DFT results

1. low-density a-InGaZnO4 (ρ = 4.75 g/cm³), Ga atom (bonded to 4 O; 3.76 Å from the defect) at interstitial H (charge +1; as a hydroxyl; nearest metals Zn at 2.4 Å, Zn at 2.4 Å, Ga at 2.7 Å, In at 2.9 Å and Zn at 3.4 Å): HSE06 on r²SCAN geometries (remark: such values missed their lab check; a learned potential made the glass) C_Q (e²qQ/h) of ⁷¹Ga 13.6 MHz